GGA-PBEsol gives MoWO6 in P4/mmm (+0.5% biaxial strain in the (001) plane) a volume per atom of 13.8 Å³ per atom.
GGA-PBEsol predicts that SnSi3C4 in P-43m has a directional harmonic mean hole mass ⟨1/mh*⟩⁻¹ of 0.595 m₀, a Hill shear modulus of 147.7 GPa, a Young's modulus E in the Hill approximation of 354.3 GPa, an elastic modulus C11 of 331.6 GPa and an elastic modulus C12 of 128.7 GPa.